First-principles data

monoclinic ReTcB<sub>4</sub> (C2/m), -1.5% biaxial strain parallel to (001) by PBE => density of states within about 0.4 eV of the Fermi energy 0.210 states/eV per atom
orthorhombic ZrTi<sub>7</sub>Si<sub>8</sub> (Pmmm), uniaxial strain ∥ [100]: +2% by PBEsol => density of states within about 0.4 eV of the Fermi energy 0.588 states/eV per atom, uniaxial stress (tension positive) 2.391 GPa
orthorhombic ZrTi<sub>7</sub>N<sub>4</sub> (Amm2) by PBE => density of states within about 0.4 eV of the Fermi energy 0.534 states/eV per atom
orthorhombic Ti<sub>3</sub>NbSi<sub>8</sub> (C222) by optB86b-vdW => density of states within about 0.4 eV of the Fermi energy 0.293 states/eV per atom
rhombohedral K<sub>3</sub>NaCuCl<sub>6</sub> (R-3m) by LDA => density of states within about 0.4 eV of the Fermi energy 0.353 states/eV per atom, largest local magnetic moment (spin contribution) 0.399 Bohr magnetons
C14 TiZn<sub>2</sub>, (0001) plane strained biaxially by +3%, remaining dimensions unchanged by optB86b-vdW (remark: doubtful) => density of states within about 0.4 eV of the Fermi energy 1.141 states/eV per atom
hexagonal Ta<sub>3</sub>C<sub>2</sub>Si (P6<sub>3</sub>/mmc) by PBEsol => density of states within about 0.4 eV of the Fermi energy 0.439 states/eV per atom, shear modulus (VRH average) 116.8 GPa, Hill-averaged Young's modulus 305.3 GPa, elastic stiffness coefficient c<sub>11</sub> 378.4 GPa, elastic stiffness coefficient c<sub>12</sub> 206.1 GPa, elastic stiffness coefficient c<sub>13</sub> 212.5 GPa
tetragonal Fe<sub>6</sub>Co<sub>6</sub>PtNi (P4mm) by PBE => density of states within about 0.4 eV of the Fermi energy 0.850 states/eV per atom, spin polarization near the Fermi level -59.62 %, largest local magnetic moment (spin contribution) 2.807 Bohr magnetons